First-principles data

compound, symmetry, method, result
CsHF, C2/m, HSE06+BSE, lowest direct exciton binding energy 1.327 eV; E_X (lowest bright state) 6.035 eV; RI at 589 nm (incl. excitons) 1.609
ordered Al₀.₅In₀.₅VO₄, C2/m, DFT-PBEsol, highest Γ-point phonon frequency of the simulation cell 965.1 1/cm; mixing enthalpy with respect to Cmcm InVO₄ and Cmcm AlVO₄ -4.376 meV per atom
double perovskite TaScBa₂O₆, Fm3̄m, hybrid DFT (HSE06), volume per atom 14 A^3/atom
ordered Zn₀.₂₅Cd₀.₇₅Se₀.₂₅S₀.₅Te₀.₂₅, Cm, Stillinger-Weber (force field), volume per atom 26 A^3/atom